When cubic Zr2Co3RhIn2 in Pn-3m is calculated with r²SCAN, the largest atomic moment is 1.55 μB, the magnetisation is 0.00 T, the size of the spin polarisation at Fermi level is 0.00 % and the lead of parallel spins over the best other order is -107 meV per magnetic atom.
When trigonal CoBi3 in P-3m1 is calculated with r2SCAN+rVV10 (remark: the magnetic order is undecided), the largest atomic moment is 2.14 μB, the magnetisation is 0.19 T, the size of the spin polarisation at Fermi level is 23 % and the lead of parallel spins over the best other order is 0.0 meV per magnetic atom.
When triclinic MgPdV2O6 in P1 is calculated with r2SCAN+U, the largest atomic moment is 0.77 μB, the magnetisation is 0.21 T and the lead of parallel spins over the best other order is 3 meV per magnetic atom.
When monoclinic V2B2O5 in P21/c is calculated with r2SCAN+U, the largest atomic moment is 2.25 μB, the magnetisation is 0.00 T and the lead of parallel spins over the best other order is -67 meV per magnetic atom.
When orthorhombic NiCo2S6 in Pbca is calculated with r²SCAN (remark: the magnetic order is undecided), the largest atomic moment is 1.25 μB, the magnetisation is 0.18 T, the size of the spin polarisation at Fermi level is 100 % and the lead of parallel spins over the best other order is -3 meV per magnetic atom.
When cubic TiH2 is calculated with r²SCAN (remark: the magnetic order is undecided), the largest atomic moment is 0.14 μB, the magnetisation is 0.12 T, the size of the spin polarisation at Fermi level is 11 % and the lead of parallel spins over the best other order is 2 meV per magnetic atom.
We ran r2SCAN+U on hexagonal La2CuFeO5 in P-6m2 and found that its largest atomic moment is 3.77 μB, its magnetisation is 0.00 T and its lead of parallel spins over the best other order is -104 meV per magnetic atom.
We ran r2SCAN+U on LaMnHfO5 in Pnma and found that its largest atomic moment is 3.32 μB, its magnetisation is 0.00 T and its lead of parallel spins over the best other order is -1 meV per magnetic atom.
When Ti2Co3CuGa2 in P42/mcm is calculated with r²SCAN, the largest atomic moment is 1.26 μB, the magnetisation is 0.36 T, the size of the spin polarisation at Fermi level is 30 % and the lead of parallel spins over the best other order is 8.2 meV per magnetic atom.
When monoclinic IrV2O5 in C2/c is calculated with r2SCAN+U, the largest atomic moment is 1.34 μB, the magnetisation is 0.43 T, the size of the spin polarisation at Fermi level is 100 % and the lead of parallel spins over the best other order is 13 meV per magnetic atom.
We ran r2SCAN+U on cubic In3MoO6 in Ia-3 and found that its largest atomic moment is 1.81 μB, its magnetisation is 0.00 T and its lead of parallel spins over the best other order is -9 meV per magnetic atom.
When monoclinic MnPdGe2 in P2/m is calculated with r²SCAN, the largest atomic moment is 3.55 μB, the magnetisation is 0.00 T, the size of the spin polarisation at Fermi level is 0.00 % and the lead of parallel spins over the best other order is -18 meV per magnetic atom.
When rhombohedral Y2Ni2S5 in R32 is calculated with r2SCAN+rVV10 (remark: the magnetic order is undecided), the largest atomic moment is 1.44 μB, the magnetisation is 0.03 T and the size of the spin polarisation at Fermi level is 45 %.
We ran r²SCAN on Ti2FeIr in P4/mmm and found that its largest atomic moment is 1.76 μB, its magnetisation is 0.15 T, its size of the spin polarisation at Fermi level is 42 % and its lead of parallel spins over the best other order is 22 meV per magnetic atom.
When triclinic Na2OsF7 in P-1 is calculated with r²SCAN (remark: the magnetic order is undecided), the largest atomic moment is 1.42 μB, the magnetisation is 0.08 T and the lead of parallel spins over the best other order is 0.0 meV per magnetic atom.
When trigonal V2MoS6 in P3m1 is calculated with r2SCAN+rVV10 (remark: the magnetic order is undecided), the largest atomic moment is 0.90 μB, the magnetisation is 0.14 T, the size of the spin polarisation at Fermi level is 53 % and the lead of parallel spins over the best other order is 0.0 meV per magnetic atom.